First-principles data

r2SCAN run on a Si dangling bond (backed by two Ge and one Si) near the interface of HfO2/SiO2 on Si0.75Ge0.25(001) strained to Si, 0.6 Å into the Si0.75Ge0.25 from interface 4, the lower (001) face of Si0.75Ge0.25 against SiO2, total charge 0, reaction: Si-H → H in one of that atom's back bonds (remark: one path at one site in one model; only H's modes are counted; the same calculation in HSE06 missed its lab check) finished: change in forward barrier height due to zero-point energy, for hydrogen = -0.055 eV, ZPE correction to the forward barrier (D) = -0.039 eV, zero-point energy correction to the reverse barrier for hydrogen = -0.023 eV, ZPE correction to the reverse activation energy (D) = -0.017 eV, ZPE correction to the reaction energy (H) = -0.032 eV, zero-point energy contribution to ΔE of reaction, with deuterium = -0.023 eV
r2SCAN run on amorphous 2:1:2 indium-gallium-zinc oxide, O atom (bonded to 3 In and 1 Zn; 3.23 Å from the defect) at interstitial H (charge -1; as a hydroxyl; nearest metals In at 2.6 Å, In at 2.6 Å, Zn at 2.7 Å, Zn at 2.8 Å and Zn at 3.0 Å) (remark: such values missed their lab check; a learned potential made the glass; it may ionize in a larger cell; metals trap two of the electrons, and in HSE06 such forms are almost never as stable as charge +1; includes a lasting rearrangement of the glass) finished: ¹⁷O quadrupole coupling constant (C_Q) = 3.56 MHz, electric-field-gradient (EFG) asymmetry η = 0.28